First-principles data

formula; symmetry; case; method; remark; result
CaCuO2; P4/mmm; Sn substituting for Cu, 8.33% Sn; r2SCAN meta-GGA; -; density of electronic states g(E) within roughly 0.4 eV on either side of the Fermi level 0.141 states/eV per atom
AmCl3; P63/m; neutral Li interstitial, supercell of 24 atoms; PBEsol+SOC; doubtful; density of electronic states g(E) within roughly 0.4 eV on either side of the Fermi level 1.159 states/eV per atom
Sc3Pt2Ag3; P31m; -; HSE06 hybrid DFT; -; density of electronic states g(E) within roughly 0.4 eV on either side of the Fermi level 0.489 states/eV per atom
TaW3S5Te3; Pm; -; BEEF-vdW; -; density of electronic states g(E) within roughly 0.4 eV on either side of the Fermi level 0.388 states/eV per atom
Cu3AsS4; I-42m; -; DFT-LDA; -; density of electronic states g(E) within roughly 0.4 eV on either side of the Fermi level 0.260 states/eV per atom
K2NaCdF6; I4/m; -; r2SCAN meta-GGA; -; density of electronic states g(E) within roughly 0.4 eV on either side of the Fermi level 0.538 states/eV per atom
ScHfIr2; P4/mmm; -; HSEsol; doubtful; density of electronic states g(E) within roughly 0.4 eV on either side of the Fermi level 0.318 states/eV per atom
Ca6IrAg5; C2/m; Ag-site Cd (next to 8 Ca), 1 of 15 replaced; mBEEF; -; density of electronic states g(E) within roughly 0.4 eV on either side of the Fermi level 0.580 states/eV per atom
Mg5Sc6Al; Cmmm; neutral H interstitial, supercell of 36 atoms; DFT-LDA; -; density of electronic states g(E) within roughly 0.4 eV on either side of the Fermi level 0.936 states/eV per atom
Zr7C2N5; C2/m; neutral Zr vacancy (site 4 of 4), supercell of 42 atoms; DFT (PBEsol); -; density of electronic states g(E) within roughly 0.4 eV on either side of the Fermi level 0.262 states/eV per atom
Ta2NbSb; P42/mmc; neutral Sb vacancy, 32-atom cell; DFT-LDA; -; density of electronic states g(E) within roughly 0.4 eV on either side of the Fermi level 0.883 states/eV per atom
V4Mo3; R-3m; vanadium-site Ti (site 1 of 2), 1 of 16 replaced; DFT (PBEsol); -; density of electronic states g(E) within roughly 0.4 eV on either side of the Fermi level 0.986 states/eV per atom
Ca2Cu4Zn3Al; P-4m2; neutral Cu on the Zn site (4-fold site), supercell of 30 atoms; DFT (PBEsol); -; density of electronic states g(E) within roughly 0.4 eV on either side of the Fermi level 0.440 states/eV per atom
V3Mo5N8; P2/m; -; optB88-vdW; -; density of electronic states g(E) within roughly 0.4 eV on either side of the Fermi level 0.382 states/eV per atom
Nb3Rh7; P-1; -; r2SCAN+D3(BJ)-ATM; -; density of electronic states g(E) within roughly 0.4 eV on either side of the Fermi level 0.641 states/eV per atom
Pd13Te3; Fd-3m; -; HISS; -; density of electronic states g(E) within roughly 0.4 eV on either side of the Fermi level 0.373 states/eV per atom
Nb5Pt3O; P63/mcm; -; r2SCAN meta-GGA; -; density of electronic states g(E) within roughly 0.4 eV on either side of the Fermi level 0.696 states/eV per atom
Ti5V3Al2N6; P3m1; Ti-site Bi (site 2 of 5), Bi doping level: 5%; r2SCAN+D3(BJ)-ATM; -; density of electronic states g(E) within roughly 0.4 eV on either side of the Fermi level 0.510 states/eV per atom
Y2Cu2Te; P-6m2; Co substituting for Cu (site 2 of 2), 1 in 12; GAM; -; density of electronic states g(E) within roughly 0.4 eV on either side of the Fermi level 0.649 states/eV per atom
BaLaTi2O6; P4/mmm; neutral N interstitial, supercell of 30 atoms; vdW-DF; -; density of electronic states g(E) within roughly 0.4 eV on either side of the Fermi level 0.248 states/eV per atom
Zr5In3; P63/mcm; neutral In vacancy, supercell of 32 atoms; HISS; -; density of electronic states g(E) within roughly 0.4 eV on either side of the Fermi level 0.689 states/eV per atom
cubic BaFeO3; -; -; HSE06 hybrid DFT; -; "density of electronic states g(E) within roughly 0.4 eV on either side of the Fermi level 0.097 states/eV per atom; spin polarization near the Fermi level 93.67 %; largest local magnetic moment (spin contribution) 3.728 Bohr magnetons"
Hf4TiC2N3; Immm; C-site S, 1 of 6 replaced; r2SCAN+SOC; -; density of electronic states g(E) within roughly 0.4 eV on either side of the Fermi level 0.325 states/eV per atom
Mg4Pd2GaAl; P-6m2; -; DFT (PBEsol); doubtful; density of electronic states g(E) within roughly 0.4 eV on either side of the Fermi level 0.280 states/eV per atom
La2Rh4GaAs3; C222; Rh-site Ni (site 2 of 3), 1 of 12 replaced; WC; -; density of electronic states g(E) within roughly 0.4 eV on either side of the Fermi level 0.656 states/eV per atom
Au8AgIn2; Immm; -; HSE06 hybrid DFT; -; density of electronic states g(E) within roughly 0.4 eV on either side of the Fermi level 0.276 states/eV per atom
ZrPd3Ge3Si; Pm; -; HSE06 hybrid DFT; -; density of electronic states g(E) within roughly 0.4 eV on either side of the Fermi level 0.366 states/eV per atom
NiAl; I41/amd; neutral O interstitial, supercell of 36 atoms; DFT (PBEsol); -; density of electronic states g(E) within roughly 0.4 eV on either side of the Fermi level 0.276 states/eV per atom
Y8FeSb3Te2Se2; C2/m; -; DFT (PBEsol); -; "density of electronic states g(E) within roughly 0.4 eV on either side of the Fermi level 0.536 states/eV per atom; excess enthalpy over a mechanical mixture of R-3m Y8FeSb3Te4 and R-3m Y8FeSb3Se4 -9.131 meV atom⁻¹"
Ta2NbW2Mo; I4mm; -; DFT (PBEsol); -; "density of electronic states g(E) within roughly 0.4 eV on either side of the Fermi level 0.726 states/eV per atom; excess enthalpy over a mechanical mixture of P4/mmm Ta3W2Mo and P4/mmm Nb3W2Mo -0.651 meV atom⁻¹"
CuMn5S8; F-43m; neutral interstitial Cu, supercell of 28 atoms; DFT (PBEsol); -; "density of electronic states g(E) within roughly 0.4 eV on either side of the Fermi level 0.646 states/eV per atom; spin polarization near the Fermi level -28.38 %; net spin magnetisation per cell 10.29 Bohr magnetons; largest local magnetic moment (spin contribution) 3.070 Bohr magnetons"
MgLa2Zn3In4; C222; -; DFT (PBEsol); -; density of electronic states g(E) within roughly 0.4 eV on either side of the Fermi level 0.360 states/eV per atom